Simulation summary

Within r2SCAN meta-GGA, an O vacancy with added 2 F near the interface of amorphous SiO2 on amorphous InGaZnO4 (0.8 Å into the amorphous InGaZnO4 from interface 1) (remark: one site in one model; a lower structure may be missing; includes a wider rearrangement of the stack; not checked against measurements) is found to have a binding energy, positive = bound, referenced to 2 separate F interstitial atoms 3.8 Å into the amorphous SiO2, at EF = EV(a-InGaZnO4) of 4.03 eV. Within r2SCAN+rVV10, the band of the up-and-down vibration of H bonded to three Co (mixed with the in-plane vibration of H bonded to three Co; 16 modes per cell) on Co(0001), with a full layer of H in fcc hollows (0.8 nm² cell) (remark: such values missed their lab check in r2SCAN+rVV10) is found to have an intensity-weighted mean harmonic frequency of 1185 1/cm and a harmonic frequency of the deuterated isotopologue (D replacing H) of 838 1/cm. The reaction Si-CH3 + H2 → Si-H + CH4 of one molecule with one Si-CH3 bond in hydrogenated amorphous silicon carbonitride (SiCN:H) with 39% H (modelled as Si36N22C28H54) (mean over 3 typical bonds) was studied in PBE0-D3(BJ) on r2SCAN+rVV10 geometries (remark: the same calculation in r2SCAN+rVV10 missed its lab check on reaction energies; the glass is a bond-switching model), where its final-state energy relative to the free reactant molecule and pristine glass (by-product in the gas phase, negative if exoergic) equals -0.21 eV. Within B3LYP-D4/C-PCM, the transition state in the aqueous cleavage of the Si-Ge bond of SiH2(GeH3)-GeH3 (a cluster model of SiGe) by HF with HCl (3 further explicit waters, etchant at 1 mol/L, its parts already together, direct path with no adduct; at this point: Si-F forms, Si-Ge breaks and 3 H transfers) is found to have an internuclear distance of the scissile Si–Ge bond to the leaving group of 2.815 Å, an imaginary frequency (absolute value) of 77 1/cm, a Si···F distance for the bond being formed of 1.752 Å and a forming bond–leaving group bond angle of 170 degrees.